We ran GGA-PBE on orthorhombic PtNi3Si4 (space group Pmc2_1, no. 26) (-1% [100] uniaxial strain) and found that its volume is 13.0 Å³ per atom.